VNiRuAl [F-43m] was studied in r²SCAN, where its bare Drude plasma energy equals 2.12 eV, its energy of the lowest plasmon mode equals 17.22 eV, its total solar absorptance of an opaque surface equals 46 %, its luminous transmittance T_lum for a 10 nm thin film equals 21 % and its interband ε2 averaged over 800–2500 nm equals 35.

VSe4At [C2/c] was studied in r2SCAN+rVV10, where its total spin magnetization with SOC equals 0.25 μB per formula unit.

La2Mg2Sb2N [I4/mmm] was studied in r²SCAN (remark: metallic, and in good metals electrons carry most of the heat), where its Wiedemann–Franz estimate of the electron thermal conductivity in PBEsol at 300 K equals 30 W m⁻¹ K⁻¹, its bulk/shear modulus ratio equals 1.56, its longitudinal wave speed cL equals 4.53 km s⁻¹, its vt equals 2.66 km s⁻¹, its average sound velocity equals 2.95 km s⁻¹, its T_Debye equals 304 K and its lower limit of lattice thermal conductivity equals 0.66 W m⁻¹ K⁻¹.

Within r2SCAN+rVV10, Cs2RbEuCl6 [R-3m] is found to have a 300 K effective density of valence-band states NV of 2.3e+20 cm^-3, an energy separation to the next valence band of the same spin of 0.00 eV and a depth of the opposite-spin valence-band top below the VBM of 0.34 eV.

BaRh2Ga2 [I4/mmm] was studied in r²SCAN, where its occupation n_5p per Ba atom equals 5.9, its occupied Ba 5p band centre relative to EF equals -13.41 eV, its occupation n_4d per Rh atom equals 8.5, its occupied Rh 4d band centre relative to EF equals -2.35 eV, its occupation n_4s per Ga atom equals 1.3 and its occupied Ga 4s band centre relative to EF equals -6.59 eV.

TbH2Br [R-3m] was studied in r2SCAN+rVV10, where its avg. Bader vol. (Tb) equals 15.1 Å3, its avg. Bader vol. (H) equals 7.6 Å3 and its avg. Bader vol. (Br) equals 32.4 Å3.

Within r²SCAN, Sc2Pt2Al3Si [Cm] is found to have an occupation n_3p per Si atom of 3.0 and an occupied Si 3p band centre relative to EF of -4.10 eV.

AgPu4O12 [P-1] was studied in r2SCAN+U, where its distance between the nearest plutonium and oxygen atoms equals 1.81 angstrom and its distance between the nearest silver and oxygen atoms equals 2.00 angstrom.